DFT results

Crystal, Theory, Lattice thermal conductivity along the a axis at 300 K from the Boltzmann transport equation with r2SCAN [W/mK], BTE-calculated b-direction phonon thermal conductivity κ_ph at 300 K in r2SCAN [W/mK], "κ_L,c(300 K) from DFT (r2SCAN) + phonon BTE [W/mK]", "Phonon mean free path at 50% cumulative lattice thermal conductivity at 300 K (BTE, r2SCAN) [nm]", r2SCAN-BTE orientationally averaged lattice thermal conductivity at 300 K in the isotopically pure limit [W/mK], Fractional four-phonon contribution to the inverse lifetime of heat-carrying phonons at 300 K from Boltzmann transport theory at the r2SCAN level [%]
stannite-type GaZn2CuSe4, r²SCAN, 9.21, 9.21, 10.00, 147.3, 9.64, 13.0